Simulation summary

HfO2, La migration by the interstitial mechanism, monoclinic, charge +3 / HSE06 hybrid DFT (remark: In r2SCAN a form with the displaced host atom further from the guest, or the host further rearranged, lies up to 0.1 eV below the lowest compact form; this method missed its lab check) / migration energy Em parallel to [1 1 0]: 2.08 eV
GaP [F-43m], Be migration by the interstitial mechanism, zinc-blende, charge +2 / HSE06 hybrid DFT / Em (3D): 0.98 eV
4H-silicon carbide, helium diffusing interstitially, q=0 / CCSD(T) embedded in RPA+ (remark: this method missed its lab check) / barrier height for (0 0 1) in-plane migration: 2.19 eV
ordered zinc-blende Si0.5Ge0.5, hafnium diffusing interstitially, q=0, unpaired electrons: 2 / HSE06 hybrid DFT (remark: If the spin changes on the way, to 0 unpaired electrons, the barrier in HSE06 could be as low as 1.75 eV) / Em (3D): 1.95 eV
bixbyite yttrium oxide, boron diffusing interstitially, q=+3 / CCSD(T) embedded in RPA+ (remark: this method missed its lab check) / Em (3D): 2.28 eV
monoclinic zirconia, vanadium diffusing interstitially, q=+2, unpaired electrons: 3 / r2SCAN meta-GGA (remark: this method missed its lab check) / migration energy Em parallel to [1 0 1]: 2.31 eV
anatase titanium dioxide, Vac_Ti-mediated Al_Ti diffusion, q=-5 / HSE06 hybrid DFT (remark: The guest and the vacancy have formal charges of one sign, so they may repel, and be kept together only by the definition; this method missed its lab check) / barrier height for (1 0 -1) in-plane migration: 2.26 eV
wurtzite aluminum nitride, Vac_Al-mediated La_Al diffusion, q=-3 / HSE06 hybrid DFT (remark: this method missed its lab check) / barrier height for (0 0 1) in-plane migration: 3.27 eV
wurtzite gallium nitride, arsenic diffusing interstitially, q=+3 / CCSD(T) embedded in RPA+ (remark: this method missed its lab check) / barrier height for (0 0 1) in-plane migration: 1.15 eV
wurtzite zinc oxide, Vac_Zn-mediated Li_Zn diffusion, q=-3 / HSE06 hybrid DFT (remark: The guest and the vacancy have formal charges of one sign, so they may repel, and be kept together only by the definition; this method missed its lab check) / barrier height for (0 0 1) in-plane migration: 1.10 eV
GdNiO3 [Pnma], O migration by the vacancy mechanism, path: the easiest / r2SCAN+U on a learned potential's paths / E_mig: 0.89 eV
zinc-blende indium phosphide, argon diffusing interstitially, q=0 / r2SCAN meta-GGA / Em (3D): 1.03 eV
Al2O3 [R-3c], C migration by the vacancy mechanism, corundum, on O's site, paired with a vacancy of O, charge 0 / HSE06 hybrid DFT / Em (3D): 2.88 eV / maximum E_saddle among steps that move the dopant: 2.88 eV
zinc-blende boron nitride, Vac_B-mediated Mg_B diffusion, q=-4 / r2SCAN meta-GGA (remark: The guest and the vacancy have formal charges of one sign, so they may repel, and be kept together only by the definition) / Em (3D): 3.21 eV / maximum E_saddle among steps that move the dopant: 0.59 eV
tetragonal strontium titanate, sodium diffusing interstitially, q=+1 / RPA+ on HSE06's orbitals (remark: this method missed its lab check) / Em (3D): 0.99 eV
stannite Cu2HgGeS4 [I-42m, no. 121], copper diffusing interstitially, ion charge: 1, path: the easiest / r2SCAN on a learned potential's paths / E_mig: 0.38 eV
zinc blende BAs, zinc–vacancy pair moving on the boron sublattice, q=-4 / RPA+ on r2SCAN's orbitals (remark: The guest and the vacancy have formal charges of one sign, so they may repel, and be kept together only by the definition; In r2SCAN a form with the empty site further from the guest, or the host further rearranged, lies up to 0.2 eV below the lowest compact form; The r2SCAN search in 216 sites also met a path whose top is at only about 3.1 eV; r2SCAN's gap at that k-point is only 0.31 eV in one structure, and the RPA is unsure at small gaps; this method missed its lab check) / Em (3D): 3.85 eV
bulk 2H-tungsten diselenide, platinum diffusing interstitially, q=0 / r2SCAN meta-GGA / migration energy for two-dimensional diffusion in the (0 0 1) plane: 1.16 eV
orthorhombic nickel monosilicide, vacancy-mediated vanadium diffusion on the nickel sublattice / r2SCAN meta-GGA (remark: The search reached its limit of time before it had tried every likely hop, so a lower path is likelier than usual) / E_mig along [0 1 0]: 2.21 eV / maximum E_saddle among steps that move the dopant: 1.51 eV / upper limit on E_mig for 3D diffusion: 2.58 eV
zinc-blende ZnTe, copper diffusing interstitially, q=+1 / r2SCAN meta-GGA / Em (3D): 0.27 eV
Sn3GeO5 [P21, no. 4], tin diffusing interstitially, ion charge: 2, path: the easiest / r2SCAN on a learned potential's paths / E_mig: 0.31 eV
Ca2MnSbO6 [P21/m, no. 11], vacancy-mediated calcium self-diffusion, ion charge: 2, path: the easiest / r2SCAN+U on a learned potential's paths / E_mig: 2.48 eV
rock-salt tantalum carbide, Vac_Ta-mediated Pd_Ta diffusion / r2SCAN meta-GGA (remark: The lowest form has the vacancy as far from the guest as the definition allows, so they may repel, and be kept together only by the definition) / Em (3D): 4.23 eV / maximum E_saddle among steps that move the dopant: 0.80 eV
GaSb, Be migration by the interstitial mechanism, zinc-blende, charge +2 / HSE06 hybrid DFT (remark: r2SCAN's barrier changed by +0.40 eV from the smaller supercell to the larger, so it may not be converged in the cell's size) / Em (3D): 0.35 eV